Computed values

When the reaction MoCl5 → MoCl4* + Cl* on OH-terminated monoclinic HfO₂(1̄11) (2.3 terminal and 2.3 bridging OH nm⁻²) (simulation cell cross-section 1.31 nm²) is calculated with rev-vdW-DF2//r2SCAN+rVV10 (remark: not checked against measurements; other bonds change too), the energy of the adsorbed products relative to the separated reactants is -3.16 eV.